With rev-vdW-DF2, we obtain for the reaction Ru(cyclo[CCHCHCHCH])(CH3)(CO)2* → Ru(CH3)(CO)2* + cyclo[CCHCHCHCH]* on Ru(0001) (remark: this method missed its lab check) an Ea from the adsorbed reactant of 0.98 eV.